DFT results

r²SCAN run on (010) Al3 Au2 Ca2 In1 surface (Cm), Al3 Au2 Ca2 In1 termination above Al3 Au2 Ca2 In1 finished: electron work function = 3.9 eV
r²SCAN run on (010) Fe3 Ni2 Pd1 surface (Cmmm), FePd termination above FeNi finished: electron work function = 4.6 eV
r²SCAN run on (101) Bi2 Eu1 S4 surface (Pnma), S termination above Eu finished: electron work function = 4.6 eV
r²SCAN run on (10-10) Au2 Ga3 Mg3 Pd1 surface (P-62m), Mg termination above Au finished: electron work function = 4.2 eV
r²SCAN run on (001) Au2 Si2 Sr1 surface (I4/mmm), Si termination above 2 Au finished: electron work function = 4.7 eV
r²SCAN run on (101) La1 Mn1 N1 Si1 surface (P4/nmm), La termination above Mn finished: electron work function = 2.5 eV
r²SCAN run on (10-10) Mg6 Sc2 Y1 surface (P6/mmm), ScMg2 termination above YMg2 finished: electron work function = 3.8 eV
r²SCAN run on (10-11) Ba2 Fe3 La1 O9 surface (P-3m1), FeO2 termination above LaO, FeO2 and BaO finished: electron work function = 4.3 eV
r²SCAN run on SrFe2P2 (I4/mmm), (101) surface, ending in half a plane of Sr over Fe finished: electron work function = 2.8 eV
r²SCAN run on Pd2Si (palladium silicide) (P4/nmm), (100) slab, a half layer of Pd2Si termination above Pd2Si finished: electron work function = 4.6 eV; vs experiment: Pd2Si (P-62m): work function 5.1 eV
r²SCAN run on (0001) S8 Ta5 surface (P6_3/mmc), Ta termination above 4 S finished: electron work function = 4.0 eV
r²SCAN run on (10-11) Al1 Fe3 Ge1 surface (R-3m), FeAl termination above Ge finished: electron work function = 4.5 eV
r²SCAN run on NbMnP (Pnma), (100) surface, ending in half a plane of P over Mn finished: electron work function = 4.4 eV
r²SCAN run on (20-21) Ge4 La1 Rh6 surface (P-6m2), Ge termination above 2 Ge finished: electron work function = 4.4 eV
r²SCAN run on (001) Al2 Fe3 Mn1 surface (Cmmm), 3 Fe termination above MnAl2 finished: electron work function = 4.6 eV
r²SCAN run on (010) Eu3 Nb1 O6 surface (P2_1/c), O termination above O and EuO finished: electron work function = 3.1 eV
r²SCAN run on (111) Ga3 Mn1 surface (P4_2/mnm), Ga termination above 2 Ga finished: electron work function = 4.3 eV
r²SCAN run on TiTaC2 (R-3m), (10-11) surface, ending in half a plane of Ti over C finished: electron work function = 2.8 eV
r2SCAN+rVV10 run on (101) As1 Ge1 Te2 surface (Pmmm), GeAs termination above 2 Te finished: electron work function = 4.5 eV
r²SCAN run on (101) Ag1 Ti1 Zr2 surface (P4/mmm), a half layer of Ti termination above Zr finished: electron work function = 3.6 eV
r2SCAN+rVV10 run on (010) S27 Sb17 surface (P1), Sb (out of Sb3S3) termination above 3 S (out of 4 S) and Sb finished: electron work function = 5.4 eV
r²SCAN run on Sc4PtZn2Ga (R-3m), (0001) surface, ending in half a plane of Zn over Sc finished: electron work function = 3.7 eV
r²SCAN run on Sr2PdCuGa4 (Amm2), (100) surface, ending in half a plane of Ga over Ga and SrCu finished: electron work function = 4.3 eV
r²SCAN run on GdRu2Ge2 (I4/mmm), (001) surface, ending in Gd over Ge finished: electron work function = 2.5 eV